## wurtzite AlN (space group P6₃mc), complex of a substitutional Zn impurity at the Al site and a missing N atom, charge -1, spin 1/2, about Cs symmetry, nucleus: Al with 3 N at 1.88 to 1.91 Å, with the most spin
HSE06 hybrid DFT results
remark: the isotropic part lacks core polarization
principal ²⁷Al hyperfine value (smallest in size): 278 MHz
principal ²⁷Al hyperfine value (middle in size): 280 MHz
principal ²⁷Al hyperfine value (largest in size): 336 MHz